Calculated properties

With DFT (r2SCAN), we obtain for TlPd3O4 in Fm-3m a shear modulus of 41 GPa and a Young's modulus of 114 GPa.

Calculations on BaBe3O4 in P6322 with DFT (r2SCAN) yield a shear modulus of 81 GPa and a Young's modulus of 205 GPa.

With DFT (r2SCAN), we obtain for LuAl(BO3)2 in R-3 a shear modulus of 98 GPa and a Young's modulus of 251 GPa.

Calculations on NaSr4GaAs2Te3 in C2/c with r2SCAN+rVV10 yield a shear modulus of 25 GPa and a Young's modulus of 62 GPa.

With DFT (r2SCAN), we obtain for LiSr2Mg2AlN4 in P2_1/c a shear modulus of 74 GPa and a Young's modulus of 176 GPa.

Calculations on NaNbO2 in P6_3/mmc with DFT (r2SCAN) yield a shear modulus of 112 GPa and a Young's modulus of 273 GPa.

Calculations on Bi20Se3 in P-3m1 with r2SCAN+D4 yield a shear modulus of 13 GPa and a Young's modulus of 34 GPa.

With DFT (r2SCAN), we obtain for Sc4Zr3Ta4C8 in C2/m a shear modulus of 99 GPa and a Young's modulus of 242 GPa.